{"compound": "KErTe₂", "space_group": "R-3m", "system": "(11-20) surface, t_film = 4.4 Å", "method": "DFT (PBEsol)", "surface energy [J/m²]": 0.35}
{"compound": "ZrNi5Al4", "space_group": "P4/mmm", "system": "(110) surface, 4.1 Å film", "method": "DFT (PBEsol)", "surface energy [J/m²]": 1.75}
{"compound": "Sc₃AsTe", "space_group": "P2₁/m", "system": "(100) surface, t_film = 12.8 Å", "method": "DFT-LDA", "remark": "doubtful: it includes the strain energy of another functional's geometry", "surface energy [J/m²]": 1.14}
{"compound": "PdGaAl", "space_group": "I4mm", "system": "(100) surface, 8.3 Å film", "method": "HSE06 hybrid DFT", "remark": "doubtful: it includes the strain energy of another functional's geometry", "surface energy [J/m²]": 1.10}
{"compound": "Ru2Si", "space_group": "Pnma", "system": "(010) surface, 8.0 Å film", "method": "BEEF-vdW", "remark": "doubtful: it includes the strain energy of another functional's geometry", "surface energy [J/m²]": 2.26}
{"compound": "Fe₆Ga₂Al", "space_group": "C2/m", "system": "(100) surface, t_film = 5.9 Å", "method": "SevenNet-l3i5 (machine-learned potential)", "surface energy [J/m²]": 1.93}
{"compound": "NbCo₃Al₂", "space_group": "P4/mmm", "system": "(110) surface, t_film = 7.8 Å", "method": "r2SCAN+rVV10", "surface energy [J/m²]": 2.87}
{"compound": "Mg₇InSn₂", "space_group": "I4/mmm", "system": "(100) surface, t_film = 9.6 Å", "method": "HSE06 hybrid DFT", "remark": "doubtful: it includes the strain energy of another functional's geometry", "surface energy [J/m²]": 0.60}
{"compound": "Mo₂As₃", "space_group": "P2₁/m", "system": "(100) surface, t_film = 12.0 Å", "method": "DFT (PBEsol)", "surface energy [J/m²]": 1.03}
{"compound": "Pr₂O₂Te", "space_group": "I4/mmm", "system": "(101) surface, t_film = 3.8 Å", "method": "DFT (PBEsol)", "surface energy [J/m²]": 0.77}
{"compound": "Cs2PdTe2", "space_group": "Immm", "system": "(100) surface, 4.1 Å film", "method": "r2SCAN+rVV10", "surface energy [J/m²]": 0.52}
{"compound": "Tb2BiO2", "space_group": "I4/mmm", "system": "(101) surface, 3.7 Å film", "method": "SevenNet-0 (machine-learned potential)", "surface energy [J/m²]": 0.69}
{"compound": "BaPdAg₂Ga₄", "space_group": "R-3m", "system": "(10-10) surface, t_film = 5.1 Å", "method": "DFT (PBEsol)", "surface energy [J/m²]": 0.80}
{"compound": "chalcopyrite CuGaTe2", "space_group": "I-42d", "system": "(110) surface, 6.4 Å film", "method": "r2SCAN meta-GGA", "remark": "doubtful: it includes the strain energy of another functional's geometry", "surface energy [J/m²]": 0.36}
{"compound": "EuCrO4", "space_group": "I41/amd", "system": "(100) surface, 10.9 Å film", "method": "r2SCAN meta-GGA", "surface energy [J/m²]": 0.45}
{"compound": "ZrTi2V2N5", "space_group": "I4/mmm", "system": "(110) surface, 4.2 Å film", "method": "DFT (PBEsol)", "surface energy [J/m²]": 1.32}
{"compound": "USi2", "space_group": "I41/amd", "system": "(100) surface, 7.7 Å film", "method": "HSEsol", "remark": "doubtful: it includes the strain energy of another functional's geometry", "surface energy [J/m²]": 1.78}
{"compound": "Cs₂SnCl₂I₂", "space_group": "I4/mmm", "system": "(100) surface, t_film = 11.1 Å", "method": "HSE06 hybrid DFT", "surface energy [J/m²]": 0.10}
{"compound": "MgScZrIr", "space_group": "F-43m", "system": "(110) surface, 9.4 Å film", "method": "SevenNet-l3i5+D3(BJ) (machine-learned potential)", "surface energy [J/m²]": 1.19}
{"compound": "Ta₃TiC₃Si", "space_group": "Cm", "system": "(010) surface, t_film = 4.6 Å", "method": "DFT (PBEsol)", "surface energy [J/m²]": 3.32}
{"compound": "VW₂GeSi₅", "space_group": "Fmm2", "system": "(010) surface, t_film = 6.8 Å", "method": "DFT (PBEsol)", "surface energy [J/m²]": 2.56}
{"compound": "Hf₂Au₈Zn", "space_group": "Immm", "system": "(001) surface, t_film = 6.3 Å", "method": "DFT (PBEsol)", "surface energy [J/m²]": 1.56}
{"compound": "RuRh₃", "space_group": "I4/mmm", "system": "(100) surface, t_film = 5.7 Å", "method": "r2SCAN meta-GGA", "surface energy [J/m²]": 2.80}
{"compound": "Ba₂Sr₂Zn", "space_group": "I4/mmm", "system": "(101) surface, t_film = 12.1 Å", "method": "SOGGA", "remark": "doubtful: it includes the strain energy of another functional's geometry", "surface energy [J/m²]": 0.55}
{"compound": "Ca₃NiIn₃Ge₂", "space_group": "P-62m", "system": "(10-10) surface, t_film = 12.6 Å", "method": "r2SCAN+rVV10", "surface energy [J/m²]": 1.13}
{"compound": "TaCrAlC", "space_group": "P-6m2", "system": "(11-20) surface, 7.4 Å film", "method": "N12", "remark": "doubtful: it includes the strain energy of another functional's geometry", "surface energy [J/m²]": 2.96}
{"compound": "HfRhPtIn", "space_group": "I-4m2", "system": "(100) surface, t_film = 6.3 Å", "method": "DFT-LDA", "remark": "doubtful: it includes the strain energy of another functional's geometry", "surface energy [J/m²]": 2.19}
{"compound": "Ru₆Pt", "space_group": "R-3m", "system": "(11-20) surface, t_film = 4.0 Å", "method": "r2SCAN-L", "remark": "doubtful: it includes the strain energy of another functional's geometry", "surface energy [J/m²]": 2.59}
{"compound": "V11Pt", "space_group": "Immm", "system": "(001) surface, 12.4 Å film", "method": "MEAM (force field)", "surface energy [J/m²]": 2.59}
{"compound": "ZnNbF₆", "space_group": "R-3", "system": "(11-20) surface, t_film = 10.5 Å", "method": "r2SCAN+rVV10", "surface energy [J/m²]": 0.69}
{"compound": "Zr₂Ti₃N₅", "space_group": "Immm", "system": "(010) surface, t_film = 8.8 Å", "method": "DFT (PBEsol)", "surface energy [J/m²]": 1.52}
{"compound": "BaZn₂AlGe", "space_group": "I4mm", "system": "(100) surface, t_film = 8.9 Å", "method": "r2SCAN meta-GGA", "surface energy [J/m²]": 0.83}